DFT results

Task: estimate the r2SCAN+rVV10 result for C22H8F8I4 (space group P-1).
Answer: formation energy from the elements -0.29 eV atom⁻¹

Q: What does r2SCAN+U give for Rb2PbCoO4 (space group I-4, #82)?
A: The in-plane electron effective mass m*_ab is 0.45 m_0 and the m_e* along c is 0.25 m_0.

Task: estimate the r2SCAN+U+rVV10 result for KTlCoI4 (space group P21/m, #11).
Answer: formation energy from the elements -0.81 eV atom⁻¹

Task: estimate the DFT-HSE06 result for InPuBr4 (space group C2/c, #15).
Answer: calculated minimum direct energy gap 2.51 eV